{"formula": "amorphous-phase InGaZnO4", "case": "O atom (bonded to 3 In and 1 Ga; 2.95 Å from the defect) at interstitial H (charge +1; as a hydroxyl; nearest metals Ga at 2.5 Å, Zn at 2.5 Å, Zn at 2.7 Å, Ga at 2.8 Å and Ga at 3.0 Å)", "xc": "DFT-r2SCAN", "remark": "not checked against measurements; a learned potential made the glass; includes a lasting rearrangement of the glass; without the cell's charged background, about 0.2 eV higher per unit of positive charge; with the core hole its sign may differ", "initial-state O 1s binding-energy shift (relative to its element's mean in the defect-free film) [eV]": -0.18, "initial-state O 1s binding-energy shift (relative to the same atom without the defect) [eV]": 0.00}